Simulation summary

CHf2N2Ti (No. 156) by r²SCAN => DOS near EF (about ±0.4 eV) 0.273 states/eV per atom